{"compound": "Cu3SnSb", "space_group": "P2_1/m, #11", "method": "GGA-PBEsol", "average nearest-neighbor distance around Cu (CN = 10) [Å]": 2.722}
{"compound": "Sc4CuAu3Ga4", "space_group": "Pm, #6", "method": "r²SCAN", "average nearest-neighbor distance around Cu (CN = 10) [Å]": 2.805, "average nearest-neighbor distance around Au (CN = 10) [Å]": 2.855}